Simulation summary

## Ni6Pt5Rh (Immm)
r²SCAN results
plasma frequency: 6.02 eV
rms Fermi velocity: 4.16 ×10⁵ m/s
resistivity times mean free path: 6.96 ×10⁻¹⁶ Ω m²
lowest plasma frequency: 5.58 eV
highest plasma frequency: 6.35 eV
resistivity times mean free path along best axis: 6.54 ×10⁻¹⁶ Ω m²

## Al20CeCr2 (Fd-3m)
r²SCAN results
plasma frequency: 2.70 eV
rms Fermi velocity: 3.11 ×10⁵ m/s
resistivity times mean free path: 23.4 ×10⁻¹⁶ Ω m²
spin polarisation of current: -12 %

## InO2W (C2/m)
r2SCAN+U results
plasma frequency: 2.78 eV
rms Fermi velocity: 4.93 ×10⁵ m/s
resistivity times mean free path: 36.5 ×10⁻¹⁶ Ω m²
lowest plasma frequency: 1.26 eV
highest plasma frequency: 3.50 eV
resistivity times mean free path along best axis: 26.1 ×10⁻¹⁶ Ω m²

## AgGe3Zr5 (P6_3/mcm)
r²SCAN results
plasma frequency: 2.32 eV
rms Fermi velocity: 3.29 ×10⁵ m/s
resistivity times mean free path: 32.8 ×10⁻¹⁶ Ω m²
lowest plasma frequency: 1.40 eV
highest plasma frequency: 3.49 eV
resistivity times mean free path along best axis: 15.4 ×10⁻¹⁶ Ω m²

## La8Co3Ni2 (C2/m)
r²SCAN results
plasma frequency: 2.23 eV
rms Fermi velocity: 2.59 ×10⁵ m/s
resistivity times mean free path: 27.9 ×10⁻¹⁶ Ω m²
lowest plasma frequency: 2.08 eV
highest plasma frequency: 2.35 eV
resistivity times mean free path along best axis: 24.7 ×10⁻¹⁶ Ω m²

## CoNiRhPt (I-4m2)
r²SCAN results
plasma frequency: 6.60 eV
rms Fermi velocity: 5.63 ×10⁵ m/s
resistivity times mean free path: 7.24 ×10⁻¹⁶ Ω m²
lowest plasma frequency: 6.58 eV
highest plasma frequency: 6.65 eV
resistivity times mean free path along best axis: 7.13 ×10⁻¹⁶ Ω m²

## Zr4Ir12B15 (P-1)
r²SCAN results
plasma frequency: 1.73 eV
rms Fermi velocity: 2.72 ×10⁵ m/s
resistivity times mean free path: 49.6 ×10⁻¹⁶ Ω m²
lowest plasma frequency: 1.06 eV
highest plasma frequency: 2.39 eV
resistivity times mean free path along best axis: 29.7 ×10⁻¹⁶ Ω m²

## BiIn2Pt8 (P4/mmm)
r²SCAN results
plasma frequency: 3.23 eV
rms Fermi velocity: 3.78 ×10⁵ m/s
resistivity times mean free path: 21.4 ×10⁻¹⁶ Ω m²
lowest plasma frequency: 3.08 eV
highest plasma frequency: 3.31 eV
resistivity times mean free path along best axis: 19.8 ×10⁻¹⁶ Ω m²

## CoFeGeSi (P2_1)
r²SCAN results
plasma frequency: 2.45 eV
rms Fermi velocity: 2.98 ×10⁵ m/s
resistivity times mean free path: 26.1 ×10⁻¹⁶ Ω m²
lowest plasma frequency: 2.15 eV
highest plasma frequency: 2.95 eV
resistivity times mean free path along best axis: 16.1 ×10⁻¹⁶ Ω m²

## AgAu4Y5 (P4/mmm)
r²SCAN results
plasma frequency: 5.06 eV
rms Fermi velocity: 6.63 ×10⁵ m/s
resistivity times mean free path: 13.2 ×10⁻¹⁶ Ω m²
lowest plasma frequency: 4.63 eV
highest plasma frequency: 5.25 eV
resistivity times mean free path along best axis: 12.0 ×10⁻¹⁶ Ω m²

## Ca2PdRh4Sb3 (P-4m2)
r²SCAN results
plasma frequency: 3.06 eV
rms Fermi velocity: 3.32 ×10⁵ m/s
resistivity times mean free path: 19.1 ×10⁻¹⁶ Ω m²
lowest plasma frequency: 2.63 eV
highest plasma frequency: 3.26 eV
resistivity times mean free path along best axis: 16.9 ×10⁻¹⁶ Ω m²

## La2Pd2Te (P4/mbm)
r2SCAN+rVV10 results
plasma frequency: 3.00 eV
rms Fermi velocity: 5.24 ×10⁵ m/s
resistivity times mean free path: 29.7 ×10⁻¹⁶ Ω m²
lowest plasma frequency: 2.73 eV
highest plasma frequency: 3.12 eV
resistivity times mean free path along best axis: 27.4 ×10⁻¹⁶ Ω m²

## Rb3Hg4F12 (Im-3)
r²SCAN results
plasma frequency: 1.92 eV
rms Fermi velocity: 3.09 ×10⁵ m/s
resistivity times mean free path: 41.7 ×10⁻¹⁶ Ω m²

## Al2CuIr (Cmme)
r²SCAN results
plasma frequency: 1.94 eV
rms Fermi velocity: 4.73 ×10⁵ m/s
resistivity times mean free path: 75.5 ×10⁻¹⁶ Ω m²
lowest plasma frequency: 1.76 eV
highest plasma frequency: 2.13 eV
resistivity times mean free path along best axis: 55.8 ×10⁻¹⁶ Ω m²

## Hf5In4Rh2 (Pbam)
r²SCAN results
plasma frequency: 2.66 eV
rms Fermi velocity: 4.91 ×10⁵ m/s
resistivity times mean free path: 36.2 ×10⁻¹⁶ Ω m²
lowest plasma frequency: 0.98 eV
highest plasma frequency: 4.24 eV
resistivity times mean free path along best axis: 14.9 ×10⁻¹⁶ Ω m²

## Ca5PtAg2 (Pbam)
r²SCAN results
plasma frequency: 3.15 eV
rms Fermi velocity: 4.53 ×10⁵ m/s
resistivity times mean free path: 23.8 ×10⁻¹⁶ Ω m²
lowest plasma frequency: 2.75 eV
highest plasma frequency: 3.36 eV
resistivity times mean free path along best axis: 21.2 ×10⁻¹⁶ Ω m²

## CdGa3Sr (I-4m2)
r²SCAN results
plasma frequency: 4.79 eV
rms Fermi velocity: 9.21 ×10⁵ m/s
resistivity times mean free path: 20.5 ×10⁻¹⁶ Ω m²
lowest plasma frequency: 3.66 eV
highest plasma frequency: 5.27 eV
resistivity times mean free path along best axis: 17.6 ×10⁻¹⁶ Ω m²

## AgCuOTe (P4/nmm)
r²SCAN results
plasma frequency: 3.68 eV
rms Fermi velocity: 5.02 ×10⁵ m/s
resistivity times mean free path: 21.2 ×10⁻¹⁶ Ω m²
lowest plasma frequency: 0.99 eV
highest plasma frequency: 4.45 eV
resistivity times mean free path along best axis: 15.2 ×10⁻¹⁶ Ω m²

## AgPd5Se8 (F-43m)
r²SCAN results
plasma frequency: 2.50 eV
rms Fermi velocity: 3.43 ×10⁵ m/s
resistivity times mean free path: 29.3 ×10⁻¹⁶ Ω m²

## AgAu2PtSc4 (R-3m)
r²SCAN results
plasma frequency: 4.89 eV
rms Fermi velocity: 5.29 ×10⁵ m/s
resistivity times mean free path: 11.4 ×10⁻¹⁶ Ω m²
lowest plasma frequency: 4.38 eV
highest plasma frequency: 5.13 eV
resistivity times mean free path along best axis: 10.4 ×10⁻¹⁶ Ω m²

## Pt3RhY4 (Pmm2)
r²SCAN results
plasma frequency: 4.03 eV
rms Fermi velocity: 4.31 ×10⁵ m/s
resistivity times mean free path: 14.3 ×10⁻¹⁶ Ω m²
lowest plasma frequency: 2.83 eV
highest plasma frequency: 4.69 eV
resistivity times mean free path along best axis: 11.3 ×10⁻¹⁶ Ω m²

## Ca2Sr5 (C2/m)
r²SCAN results
plasma frequency: 3.04 eV
rms Fermi velocity: 4.68 ×10⁵ m/s
resistivity times mean free path: 27.2 ×10⁻¹⁶ Ω m²
lowest plasma frequency: 2.86 eV
highest plasma frequency: 3.17 eV
resistivity times mean free path along best axis: 25.6 ×10⁻¹⁶ Ω m²

## FeHfTa (I4mm)
r²SCAN results
plasma frequency: 4.79 eV
rms Fermi velocity: 4.36 ×10⁵ m/s
resistivity times mean free path: 10.1 ×10⁻¹⁶ Ω m²
lowest plasma frequency: 4.30 eV
highest plasma frequency: 5.02 eV
resistivity times mean free path along best axis: 9.20 ×10⁻¹⁶ Ω m²

## P2S3SbSc6 (C2/m)
r²SCAN results
plasma frequency: 3.59 eV
rms Fermi velocity: 5.08 ×10⁵ m/s
resistivity times mean free path: 20.3 ×10⁻¹⁶ Ω m²
lowest plasma frequency: 2.78 eV
highest plasma frequency: 4.18 eV
resistivity times mean free path along best axis: 15.6 ×10⁻¹⁶ Ω m²

## NbNi2Pt2 (C2/c)
r²SCAN results
plasma frequency: 2.80 eV
rms Fermi velocity: 2.24 ×10⁵ m/s
resistivity times mean free path: 15.3 ×10⁻¹⁶ Ω m²
lowest plasma frequency: 2.48 eV
highest plasma frequency: 3.30 eV
resistivity times mean free path along best axis: 11.6 ×10⁻¹⁶ Ω m²

## BaAu2ZnAl (I-4m2)
r²SCAN results
plasma frequency: 4.86 eV
rms Fermi velocity: 6.64 ×10⁵ m/s
resistivity times mean free path: 14.9 ×10⁻¹⁶ Ω m²
lowest plasma frequency: 3.31 eV
highest plasma frequency: 5.47 eV
resistivity times mean free path along best axis: 11.7 ×10⁻¹⁶ Ω m²

## Pd6RuV2 (C2/m)
r²SCAN results
plasma frequency: 3.61 eV
rms Fermi velocity: 2.82 ×10⁵ m/s
resistivity times mean free path: 12.1 ×10⁻¹⁶ Ω m²
lowest plasma frequency: 3.41 eV
highest plasma frequency: 3.78 eV
resistivity times mean free path along best axis: 11.2 ×10⁻¹⁶ Ω m²

## Ag2CaZn (Pnma)
r²SCAN results
plasma frequency: 4.71 eV
rms Fermi velocity: 6.39 ×10⁵ m/s
resistivity times mean free path: 15.0 ×10⁻¹⁶ Ω m²
lowest plasma frequency: 3.91 eV
highest plasma frequency: 5.90 eV
resistivity times mean free path along best axis: 10.2 ×10⁻¹⁶ Ω m²

## W3FeB3 (Cmcm)
r²SCAN results
plasma frequency: 4.00 eV
rms Fermi velocity: 4.18 ×10⁵ m/s
resistivity times mean free path: 14.0 ×10⁻¹⁶ Ω m²
lowest plasma frequency: 3.61 eV
highest plasma frequency: 4.26 eV
resistivity times mean free path along best axis: 12.7 ×10⁻¹⁶ Ω m²

## Ca2In5Zn3 (Ibam)
r²SCAN results
plasma frequency: 4.78 eV
rms Fermi velocity: 8.60 ×10⁵ m/s
resistivity times mean free path: 19.9 ×10⁻¹⁶ Ω m²
lowest plasma frequency: 3.44 eV
highest plasma frequency: 5.44 eV
resistivity times mean free path along best axis: 16.0 ×10⁻¹⁶ Ω m²

## Y3MgIr2PtZn2 (Amm2)
r²SCAN results
plasma frequency: 3.43 eV
rms Fermi velocity: 3.79 ×10⁵ m/s
resistivity times mean free path: 17.2 ×10⁻¹⁶ Ω m²
lowest plasma frequency: 3.01 eV
highest plasma frequency: 4.04 eV
resistivity times mean free path along best axis: 12.3 ×10⁻¹⁶ Ω m²

## Ni3W (Pmmn)
r²SCAN results
plasma frequency: 3.89 eV
rms Fermi velocity: 3.24 ×10⁵ m/s
resistivity times mean free path: 11.4 ×10⁻¹⁶ Ω m²
lowest plasma frequency: 2.72 eV
highest plasma frequency: 5.39 eV
resistivity times mean free path along best axis: 6.00 ×10⁻¹⁶ Ω m²